Calculated properties

MoP (space group P3m1, no. 156), tin substitutional on molybdenum (SnMo), 1/18 substitution
functional: DFT-LDA
density of states within about 0.4 eV of the Fermi level: 0.448 states/eV per atom